First-principles data

r2SCAN+rVV10, without spin-orbit coupling, averaged at 300 K, over all directions run on BiY3S6 in P21/m, No. 11 finished: mean hole effective mass mh* = 2.10 mₑ
r2SCAN+rVV10, averaged at 300 K run on Zn2Si2AsP3 in C2, No. 5 finished: mean hole effective mass mh* = 0.40 mₑ